Within r2SCAN meta-GGA, PtAg₃Au₄ (space group I4/mmm, #139) is found to have an unscreened free-carrier plasma energy ħω_p of 6.99 eV, a localized surface plasmon resonance quality factor −ε1/ε2 at 633 nm of 0.89, an αs (opaque sample) of 28 %, a visible light transmittance of a 10 nm film of 38 %, a width of the hyperbolic region of 0.00 eV and a mean interband ε″ (800–2500 nm) of 18.
Mg₆AgIn₅ (space group Cmmm, #65) was studied in r2SCAN meta-GGA, where its nearest-neighbour Mg–In distance equals 3.01 Å, its nearest-neighbour Mg–Ag distance equals 3.05 Å and its In–In nearest-neighbor distance equals 3.16 Å.
Within r2SCAN meta-GGA, NdMnB4 (space group Pbam) is found to have a number of 5d electrons per neodymium atom in filled states of 2.2, a neodymium 5d band centre (filled states only, Fermi level at zero) of -3.82 eV, a number of 3d electrons per manganese atom in filled states of 5.6, a manganese 3d band centre (filled states only, Fermi level at zero) of -2.65 eV, a number of 2p electrons per boron atom in filled states of 2.5 and a boron 2p band centre (filled states only, Fermi level at zero) of -4.08 eV.
ordered Cs₀.₂₅K₀.₇₅I (space group P2/c, #13) was studied in r2SCAN+rVV10, where its number of 5p electrons per cesium atom in filled states equals 6.0, its barycentre of the filled part of the Cs 5p band referenced to the valence band edge Ev equals -6.83 eV, its number of 3p electrons per potassium atom in filled states equals 6.0, its barycentre of the filled part of the K 3p band referenced to the valence band edge Ev equals -12.31 eV, its number of 5p electrons per iodine atom in filled states equals 5.7 and its barycentre of the filled part of the I 5p band referenced to the valence band edge Ev equals -0.51 eV.